DFT results

r2SCAN+rVV10 run on α-cristobalite SiO₂(101), θ(F) = 4.9 nm⁻², ligand transfer F* + CCl4 → Cl* + CFCl3, which hands Cl to a top Si atom (originally bonded to 3 O and 1 F), surface area of 1.63 nm² per cell finished: equilibrium length of the newly formed Cl-Si bond in the optimized product structure = 2.01 Å